Calculated properties

| formula | system | functional | remark | result |
|---|---|---|---|---|
| exchange reaction Al(CH3)2Cl(g) + BBr3(g) → Al(CH3)BrCl(g) + BBr2CH3(g) | - | CCSD(T)//ωB97X-D3(BJ) | not checked against measurements | molar reaction enthalpy Δ_rH at T = 298 K -106.5 kJ mol⁻¹ |
| gas-phase insertion Ti(N(CH3)2)2Cl2 + SiCl2 → Ti(N(CH3)2)2(SiCl3)Cl | - | PW6B95-D3(BJ)//ωB97X-D3(BJ) | the same calculation in ωB97M-V missed its lab check on transition metals' reaction enthalpies | molar reaction enthalpy Δ_rH at T = 298 K -90.4 kJ mol⁻¹ |
| the gas-phase protolysis Ti(NH2)I3 + NH3 → Ti(NH2)2I2 + HI | - | ωB97M-V//ωB97X-D3(BJ) | this method missed its lab check on transition metals' reaction enthalpies | molar reaction enthalpy Δ_rH at T = 298 K 45.9 kJ mol⁻¹; molar Gibbs energy change on reaction at 100 °C and a pressure of 1 bar 48.3 kJ mol⁻¹; molar Gibbs energy change on reaction at 200 °C and a pressure of 1 bar 48.0 kJ mol⁻¹; molar Gibbs energy change on reaction at 300 °C and a pressure of 1 bar 47.3 kJ mol⁻¹; molar Gibbs energy change on reaction at 400 °C and a pressure of 1 bar 46.3 kJ mol⁻¹ |
| gas-phase reaction SiCl3OH + H2O → SiCl2(OH)2 + HCl | - | ωB97M-V//ωB97X-D3(BJ) | - | molar reaction enthalpy Δ_rH at T = 298 K -21.9 kJ mol⁻¹; molar Gibbs energy change on reaction at 100 °C and a pressure of 1 bar -20.9 kJ mol⁻¹; molar Gibbs energy change on reaction at 200 °C and a pressure of 1 bar -20.6 kJ mol⁻¹; molar Gibbs energy change on reaction at 300 °C and a pressure of 1 bar -20.5 kJ mol⁻¹; molar Gibbs energy change on reaction at 400 °C and a pressure of 1 bar -20.5 kJ mol⁻¹ |
| the gas-phase ligand exchange WH3Cl2 + AlH3 → WH4Cl + AlH2Cl | - | PW6B95-D3(BJ)//ωB97X-D3(BJ) | not checked against measurements; strong spin-orbit coupling is left out | molar reaction enthalpy Δ_rH at T = 298 K -7.7 kJ mol⁻¹ |
| gas-phase reaction BBr3 + HN(CH3)2 → BBr2N(CH3)2 + HBr | - | PW6B95-D3(BJ)//ωB97X-D3(BJ) | - | molar reaction enthalpy Δ_rH at T = 298 K -79.8 kJ mol⁻¹ |
| gas-phase oxidative addition IrCp(CO) + GeH4 → IrH(GeH3)Cp(CO) | - | PBE0-D3(BJ)//ωB97X-D3(BJ) | the same calculation in ωB97M-V missed its lab check on transition metals' reaction enthalpies; strong spin-orbit coupling is left out | molar reaction enthalpy Δ_rH at T = 298 K -291.1 kJ mol⁻¹ |
| gas-phase reaction SiCl(CH3)3 + HBr → SiBrCl(CH3)2 + CH4 | - | ωB97M-V//ωB97X-D3(BJ) | - | molar reaction enthalpy Δ_rH at T = 298 K -93.8 kJ mol⁻¹; molar Gibbs energy change on reaction at 100 °C and a pressure of 1 bar -94.5 kJ mol⁻¹; molar Gibbs energy change on reaction at 200 °C and a pressure of 1 bar -94.4 kJ mol⁻¹; molar Gibbs energy change on reaction at 300 °C and a pressure of 1 bar -94.1 kJ mol⁻¹; molar Gibbs energy change on reaction at 400 °C and a pressure of 1 bar -93.7 kJ mol⁻¹ |
| the gas-phase protolysis TiF4 + PH3 → Ti(PH2)F3 + HF | - | r²SCAN-D4//ωB97X-D3(BJ) | the same calculation in ωB97M-V missed its lab check on transition metals' reaction enthalpies | molar reaction enthalpy Δ_rH at T = 298 K 152.5 kJ mol⁻¹ |
| the gas-phase oxidative addition NiCl2 + H2S → NiH(SH)Cl2 | - | PW6B95-D3(BJ)//ωB97X-D3(BJ) | the same calculation in ωB97M-V missed its lab check on transition metals' reaction enthalpies; spin-contaminated; a species has a lower, rearranged form | molar reaction enthalpy Δ_rH at T = 298 K 172.4 kJ mol⁻¹ |
| oxidative addition of SiH2Cl2 to Rh(hfac)(CO) in the gas phase, giving RhH(SiHCl2)(hfac)(CO) | hfac: hexafluoroacetylacetonate | ωB97M-V//ωB97X-D3(BJ) | this method missed its lab check on transition metals' reaction enthalpies | molar reaction enthalpy Δ_rH at T = 298 K -173.7 kJ mol⁻¹; molar Gibbs energy change on reaction at 100 °C and a pressure of 1 bar -106.3 kJ mol⁻¹; molar Gibbs energy change on reaction at 200 °C and a pressure of 1 bar -87.3 kJ mol⁻¹; molar Gibbs energy change on reaction at 300 °C and a pressure of 1 bar -68.4 kJ mol⁻¹; molar Gibbs energy change on reaction at 400 °C and a pressure of 1 bar -49.5 kJ mol⁻¹ |
| gas-phase exchange Pt(CH3)2(cod) + TiCl4 = Pt(CH3)(cod)Cl + Ti(CH3)Cl3 | cod: 1,5-cyclooctadiene | PBE0-D3(BJ)//ωB97X-D3(BJ) | not checked against measurements | molar reaction enthalpy Δ_rH at T = 298 K 33.0 kJ mol⁻¹ |